Computed values

| Crystal | Symmetry | Case | Functional | Remark | Result |
|---|---|---|---|---|---|
| CaLaCuGa | No. 216 | - | DFT-HSE06 | - | calculated band gap 0.00 eV |
| V2Pt9Zn | No. 123 | - | r²SCAN+D3(BJ)-ATM | - | density of states within about 0.4 eV of the Fermi level 0.770 states/eV per atom; spin polarisation near the Fermi level 37.88 %; largest spin moment on one atom 1.327 μB |
| Ag9PdCu6 | No. 160 | middle impurity pair | DFT-r2SCAN | - | lattice constant a 5.604 Å; lattice constant c 53.20 Å; shortest distance between the two Pd atoms 4.051 Å |
| Cd6SSe4Te | No. 8 | neutral Te on the Se site (site 1 of 4), vs. pure elements, 36 atoms/cell | r²SCAN-L | doubtful: it includes the strain energy of another functional's geometry | defect formation energy 0.55 eV |